Simulation summary

## (010) orthorhombic WNb2CN2 surface (Amm2), thickness t = 7.3 Å
DFT-PBEsol results
electronic density of states near the Fermi level (within about 0.2 eV): 0.486 states/eV per atom

## (11-20) rhombohedral ordered GaP0.2As0.4Sb0.4 surface (R3m), thickness t = 8.2 Å
DFT-PBEsol results
⟨dNN⟩: 2.452 Å
film thickness t from the outermost nuclear positions: 7.258 Å
minimum nearest-neighbour distance: 2.328 Å

## (110) L10 CuNi surface, thickness t = 3.5 Å
BLYP results
remark: doubtful
electronic density of states near the Fermi level (within about 0.2 eV): 1.896 states/eV per atom

## monoclinic ordered Sn0.25Ge0.75 (C2/m)
PBE+D3(BJ) results
remark: doubtful: it includes the strain energy of another functional's geometry
enthalpy of formation: 0.07 eV atom⁻¹

## monoclinic ordered InTe0.125Se0.125S0.75 (Cm), neutral Se-on-S antisite (Se_S) (site 4 of 4), supercell size: 32 atoms, reference: pure elements
DFT-PBE results
E_f: 0.10 eV

## cubic ThB6 (Pm-3m), neutral B vacancy (V_B), 28-atom simulation cell, B-rich chemical potentials
DFT-PBEsol results
remark: doubtful
E_f: 1.90 eV

## Ca2ZrTiO6 (C2/m)
GW (G0W0 from PBE) results
computed bandgap energy: 4.39 eV

## monoclinic GaIn5Se6 (Cm), two-dimensional structure, number of layers: 1
PET-OMAD-S+D3(BJ) (machine-learned potential) results
cleavage energy: 0.49 J m-2